## (100) Zr3FeCu surface [C2/m], film 7.8 angstroms in thickness
DFT (r2SCAN) results
work function: 2.82 eV

## (100) YPt3As surface [I4mm], film 10.0 angstroms in thickness
HISS results
work function: 4.02 eV